At the r2SCAN+D3(BJ) level, CdHg2Te2Se (Cmc21) shows a volume of 33 Å³ per atom.
At the r²SCAN level, PtW (#51) shows a volume of 15 Å³ per atom.